DFT results

1. In6GaAs2PSb4 in Cm: PBE0 (remark: doubtful: it includes the strain energy of another functional's geometry) mixing energy relative to In6GaAs3Sb4 and In6GaP3Sb4 in the Cm structure -1.503 meV per atom